{"compound": "SiGe(110)/Ba₄Ta₂O₉(0001)", "method": "r2SCAN+rVV10", "work of separation [J/m²]": 0.959, "shortest distance across [Å]": 1.89, "interface dipole [eV]": 3.97}
{"compound": "Fm-3m Al(111) on I4/mcm Ta2Si(112)", "method": "r2SCAN+rVV10", "work of separation [J/m²]": 3.28, "shortest distance across [Å]": 2.51, "contact potential [eV]": 0.266}
{"compound": "Fm-3m YH2(111) on F-43m GaN(111)A", "method": "r2SCAN+rVV10", "remark": "this method failed a lab check: work of separation", "work of separation [J/m²]": 2.79}
{"compound": "Na(100)/IrAs₃(100)", "method": "r2SCAN+rVV10", "remark": "this method failed a lab check: work of separation", "work of separation [J/m²]": 1.67}
{"compound": "Ba₃P₄(110)/InGaN₂(010) [wurtzite (10-10)]", "method": "r2SCAN+rVV10", "work of separation [J/m²]": 1.48, "shortest distance across [Å]": 1.80, "interface dipole [eV]": -0.731}
{"compound": "Li(100)/PtAl(100)", "method": "r2SCAN+rVV10", "work of separation [J/m²]": 2.11, "shortest distance across [Å]": 2.52, "contact potential [eV]": -1.50}
{"compound": "CeO₂(110)/PrN(100)", "method": "r2SCAN+rVV10", "work of separation [J/m²]": 1.73, "shortest distance across [Å]": 2.44, "interface dipole [eV]": 0.165}
{"compound": "InGaO₃(0001)/Ge(111), coincidence cell 2", "method": "r2SCAN+rVV10", "work of separation [J/m²]": 1.52, "shortest distance across [Å]": 1.86, "interface dipole [eV]": -0.865}
{"compound": "SrCN₂(011̄2)/tetragonal GeO₂(110), coincidence cell 2", "method": "r2SCAN+rVV10", "work of separation [J/m²]": 1.06, "shortest distance across [Å]": 1.89, "interface dipole [eV]": -2.64}
{"compound": "Fd-3m Y2Ti2O7(110) on Pm-3m BaSnO3(110)", "method": "r2SCAN+rVV10", "work of separation [J/m²]": 1.45, "shortest distance across [Å]": 1.80, "interface dipole [eV]": -0.498}
{"compound": "MgAg(100)/LaBi(100)", "method": "r2SCAN+rVV10", "work of separation [J/m²]": 1.45, "shortest distance across [Å]": 3.18, "contact potential [eV]": 0.404}
{"compound": "BaO(100)/SrTiN₂(001)", "method": "r2SCAN+rVV10", "work of separation [J/m²]": 1.41, "shortest distance across [Å]": 2.55, "interface dipole [eV]": -0.444}